DFT results

When PtIrSi2 [P2_1/m] is calculated with LDA (remark: doubtful: it includes the strain energy of another functional's geometry), the formation energy is -0.77 eV/atom. When the neutral S vacancy (V_{S}) (site 3 of 4) in Mo3SnS8 [P-6m2] (36-atom simulation cell, with respect to the elemental phases) is calculated with PBE+D3(BJ), the formation energy is 3.54 eV. We ran MACE-MPA-0 (machine-learned potential) on a neutral N vacancy (next to 6 Sc) in ScInN2 [P-3m1] (36-atom cell, from the pure elements) and found that its formation energy is 3.74 eV. We ran GGA-PBEsol on CrB-type PbBa(001) (d_slab = 14.4 Å) and found that its density of states within about 0.2 eV of the Fermi level is 0.563 states/eV per atom.